Calculated properties

optB88-vdW run on HfZrTiN3 (P3m1), (11-20) surface plane, 7.8 Å slab finished: vacuum work function = 3.42 eV
GGA-PBEsol run on 2H-CaGe2, (11-20) surface plane, 4.0 Å slab finished: vacuum work function = 3.36 eV
vdW-DF-cx run on Ni2AuSn (Cmcm), (001) surface plane, 4.3 Å slab finished: vacuum work function = 4.53 eV
revPBE run on W4Mo (Fmmm), (010) surface plane, 9.0 Å slab finished: vacuum work function = 4.42 eV
GGA-PBEsol run on PtPd2 (I4/mmm), (001) surface plane, 5.9 Å slab finished: vacuum work function = 5.19 eV
GGA-PBE run on TiPtSi2, (010)-oriented film, thickness t ≈ 9 Å (ordered-cell indices), Al substitution at the outermost Si sites finished: vacuum work function = 4.52 eV
GGA-PBE run on Mn (Fm-3m), (111) surface plane, 6.1 Å slab (remark: doubtful) finished: vacuum work function = 5.12 eV; vs lab value: Mn (I-43m): work function 3.8 eV (photoelectric)
revPBE run on AgCu2Sn (Pmn2_1), (100) surface plane, 4.4 Å slab finished: vacuum work function = 4.34 eV
GGA-PBEsol run on RuCuAl4 (R-3m), (11-20) surface, 8.1 Å film finished: vacuum work function = 4.47 eV
LDA run on CaPd2As2 (I4/mmm), (100) surface plane, 6.4 Å slab (remark: doubtful) finished: vacuum work function = 4.26 eV
HSE03 run on GeS, substitutional As on the S site in a sheet, substituted fraction x = 1/16 (remark: doubtful) finished: vacuum work function = 4.83 eV
GGA-PBE run on orthorhombic PtSi, (001) surface plane, 12.0 Å slab finished: vacuum work function = 4.71 eV; vs lab value: PtSi (Pnma): work function 4.97 eV
GGA-PBE run on TaN (P6_3/mmc), (10-10) surface plane, 7.6 Å slab finished: vacuum work function = 4.35 eV; vs lab value: TaN (phase not stated): work function 4.3 eV (film, approximate, gate metal)
r²SCAN run on Sc2Ni2In (P4/mbm), (100) surface, 3.5 Å film finished: vacuum work function = 3.15 eV
LDA run on SrSi, (100) film, about 9 Å thick, with Zr for the outermost Sr finished: vacuum work function = 4.39 eV
GGA-PBEsol run on AgFeAs (P4/nmm), (001) surface plane, 12.0 Å slab (remark: doubtful) finished: vacuum work function = 3.65 eV
GGA-PBEsol run on YOI, substitutional Cl on the O site in a sheet, substituted fraction x = 1/8 finished: vacuum work function = 2.86 eV
GGA-PBEsol run on C11b WSi2, (110) surface plane, 11.3 Å slab finished: vacuum work function = 4.39 eV; vs lab value: WSi2 (I4/mmm): work function 4.62 eV
GGA-PBEsol run on LuS (P6_3/mmc), (10-10) surface plane, 15.7 Å slab finished: vacuum work function = 3.71 eV
LDA run on C49 TiSi2 (Cmcm), (100) surface plane, 5.3 Å slab finished: vacuum work function = 4.61 eV; vs lab value: TiSi2 (Fddd): work function 3.95 eV
GGA-PBEsol run on W3Mo (R-3m), (0001) surface, 4.6 Å film finished: vacuum work function = 4.05 eV
r²SCAN run on Hf3S5Se, substitutional As on the S site (site 1 of 2) in a sheet, 20% As-doped (remark: doubtful) finished: vacuum work function = 6.42 eV
GGA-PBEsol run on TiPdSi2 (Pmn21), (010) surface, 11.8 Å film finished: vacuum work function = 4.68 eV
r2SCAN+rVV10 run on AlB2-type MoB2, (11-20) surface plane, 4.5 Å slab finished: vacuum work function = 5.27 eV
GGA-PBE run on GeCr2SiSe6, neutral Cr vacancy in a sheet, 30-atom cell finished: vacuum work function = 5.66 eV
GGA-PBEsol run on SrCaSn (Pnma), (010) surface plane, 7.7 Å slab finished: vacuum work function = 3.38 eV
LDA run on ZnO, (110)-oriented film, film thickness ~9 Å (remark: doubtful) finished: vacuum work function = 5.51 eV
GGA-PBE run on Nb2WMo2 (C2/m), (110) surface plane, 12.7 Å slab finished: vacuum work function = 4.19 eV
GGA-PBE run on Ag3As (P6_3/mmc), (0001) surface plane, 4.8 Å slab finished: vacuum work function = 4.39 eV
GGA-PBEsol run on TiWCN (P3m1), (11-20) surface plane, 8.6 Å slab finished: vacuum work function = 4.25 eV
r²SCAN run on ReFe3 (P6_3/mmc), (0001) surface plane, 8.1 Å slab (remark: doubtful) finished: vacuum work function = 5.10 eV
optB88-vdW run on HfZr2TiN2 (Amm2), (010) surface plane, 7.6 Å slab finished: vacuum work function = 2.82 eV